DFT results

Al2InSc2N5 in C2/m / r2SCAN / mean clamped-ion dielectric constant 7.040 / long-wavelength index of refraction (isotropic average) 2.653
magnesia in Fm-3m / r²SCAN+D3(BJ) / mean clamped-ion dielectric constant 2.985 / long-wavelength index of refraction (isotropic average) 1.728 / Δn (ne − no) 0.000 [experiment: electronic permittivity 2.95 (square of refractive index), refractive index 1.74 (at 589 nm)]
magnesium metavanadate in C2/m / PBEsol+U+D3(BJ)-ATM / mean clamped-ion dielectric constant 4.047 / long-wavelength index of refraction (isotropic average) 2.012
LiLu2NbO6 in R3 / r²SCAN+D3(BJ)-ATM / mean clamped-ion dielectric constant 4.024 / long-wavelength index of refraction (isotropic average) 2.006 / Δn (ne − no) -0.062
NaK5O2Po in P4/mmm / r2SCAN (remark: doubtful) / mean clamped-ion dielectric constant 3.514 / long-wavelength index of refraction (isotropic average) 1.875
ordered Ba0.5Sr0.5O in P4/mmm / r2SCAN / mean clamped-ion dielectric constant 3.714 / long-wavelength index of refraction (isotropic average) 1.927 / Δn (ne − no) -0.001
Cd3ZnTe4 in Pmm2 / PBEsol (remark: doubtful) / mean clamped-ion dielectric constant 9.096 / long-wavelength index of refraction (isotropic average) 3.016
AuSc5S8 in F-43m / PBEsol (remark: doubtful) / mean clamped-ion dielectric constant 9.033 / orientation-averaged phonon thermal conductivity at 300 K 1.095 W/(m K) / lattice thermal conductivity (κxx + κyy + κzz)/3 at 300 K with one isotope per element 1.096 W/(m K) / long-wavelength index of refraction (isotropic average) 3.006